Simulation summary

r2SCAN meta-GGA predicts that ReMoW2S8 (space group P-6m2) (+1.5% shear strain between [1-100] and [0001]) has a total magnetic moment per atom of 0.07 μB/atom.

DFT (PBE) gives VNbO4 (space group I-4m2) (-2.25% uniaxial strain along [001], other dimensions held) a total magnetic moment per atom of 0.31 μB/atom.

HSE06 hybrid DFT gives Nb3VO8 (space group Cmmm) (-3% uniaxial strain along [010]) (remark: not the ground state) a total magnetic moment per atom of 0.33 μB/atom.

DFT-LDA predicts that Yb3YNi4Sb4 (space group P-43m) (at 12 GPa) (remark: 4f moments left out) has a total magnetic moment per atom of 0.00 μB/atom.